Computed values

Calculations on SnMgTe2 (R-3m, rhombohedral) with r²SCAN yield an energy of formation of -0.6 eV per atom.
Calculations on Ta3ZrC4 (I4/mmm, tetragonal) with r²SCAN yield an energy of formation of -0.8 eV per atom.
With r²SCAN, we obtain for AlAgSiTe4 (I-4, tetragonal) an energy of formation of -0.3 eV per atom.
Calculations on MgAg2I4 (P-42m, tetragonal) with PET-MAD-S 1.6 (machine-learned potential) yield an energy of formation of -0.8 eV per atom.
Calculations on GaCuSiSe4 (I-4, tetragonal) with LDA (remark: doubtful: it includes the strain energy of another functional's geometry) yield an energy of formation of -0.4 eV per atom.
Calculations on Al2Ru5Nb2Ti (P4/mmm, tetragonal) with GGA-PBEsol yield an energy of formation of -0.6 eV per atom.
Calculations on NbHfCN (Pmma, orthorhombic) with OFR2 yield an energy of formation of -1.2 eV per atom.
With r²SCAN, we obtain for SnLi2K2Te4 (Fmm2, orthorhombic) an energy of formation of -1.0 eV per atom.
Calculations on SnAgAu (P4/nmm, tetragonal) with r2SCAN+SOC yield an energy of formation of -0.1 eV per atom.
With GGA-PBEsol, we obtain for ordered NbW0.5Mo4.5 (Immm, orthorhombic) an energy of formation of -0.1 eV per atom.
Calculations on AlZnNi3La (P2/m, monoclinic) with r²SCAN yield an energy of formation of -0.4 eV per atom.
Calculations on Al3Cu2Ir (Cmmm, orthorhombic) with PET-OMat-S (machine-learned potential) yield an energy of formation of -0.5 eV per atom.
With GGA-PBEsol, we obtain for SnBeBaO4 (Cm, monoclinic) an energy of formation of -2.3 eV per atom.
With r²SCAN, we obtain for Y2PdGa (P4/mmm) an energy of formation of -0.8 eV per atom.
Calculations on InAl5SbAs5 (Cm, monoclinic) with HSE yield an energy of formation of -0.3 eV per atom.
With r²SCAN, we obtain for Ca4YScTe6 (C2/m) an energy of formation of -1.7 eV per atom.
With r²SCAN, we obtain for Zr2Hf (P-6m2, hexagonal) an energy of formation of 0.0 eV per atom.
With LDA, we obtain for InMg5Si (P4/mmm, tetragonal) (remark: doubtful: it includes the strain energy of another functional's geometry) an energy of formation of -0.1 eV per atom.
With r²SCAN, we obtain for LiCsSe (P4/nmm, tetragonal) an energy of formation of -1.4 eV per atom.
Calculations on ordered PbCaI0.5Br3.5 (Cm, monoclinic) with HSE06+D3(BJ) yield an energy of formation of -1.8 eV per atom.
Calculations on AlBNSb (Pmm2, orthorhombic) with GGA-PBEsol yield an energy of formation of -0.1 eV per atom.
With r2SCAN+SOC, we obtain for ReIr5 (Cmmm) an energy of formation of -0.1 eV per atom.
Calculations on Sc2ZnO4 spinel with r²SCAN yield an energy of formation of -3.2 eV per atom.
With MACE-MPA-0+D3(BJ) (machine-learned potential), we obtain for K2NaSc3Se6 (Cm) an energy of formation of -1.6 eV per atom.
With r2SCAN-L, we obtain for HfCuIn (P63/mmc) (remark: doubtful: it includes the strain energy of another functional's geometry) an energy of formation of -0.1 eV per atom.
With rVV10, we obtain for Zr2HfSe6 (R-3, rhombohedral) an energy of formation of -1.3 eV per atom.
With GGA-PBEsol, we obtain for ordered Zn0.25Cd0.75S0.25Se0.25Te0.5 (Cm, monoclinic) an energy of formation of -0.5 eV per atom.
With HSE, we obtain for AlAuHf (P6_3/mmc, hexagonal) an energy of formation of -0.6 eV per atom.
With HSE, we obtain for ordered Mg0.6Hg0.4Te (R3m, rhombohedral) an energy of formation of -0.7 eV per atom.
Calculations on Y2Pt2Zn (Immm) with TPSS (remark: doubtful: it includes the strain energy of another functional's geometry) yield an energy of formation of -1.0 eV per atom.
With MACE-MPA-0 (machine-learned potential), we obtain for ordered SrSn2Te2.5S0.5 (C2/m, monoclinic) an energy of formation of -0.8 eV per atom.
Calculations on AuYTe2 (R-3m, rhombohedral) with LDA yield an energy of formation of -0.5 eV per atom.